DFT results

At the r2SCAN level, Mg on the Co site at the Σ11 (113)[1-10] symmetric tilt grain boundary in fluorite CoSi2 (substitutional at a Co site 3.6 Å from the GB plane, one solute per 0.94 nm²) (remark: not checked against measurements) shows a bulk-to-segregation-site energy difference for the solute, substitutional in bulk CoSi2 as reference (negative = exothermic segregation) of -0.60 eV.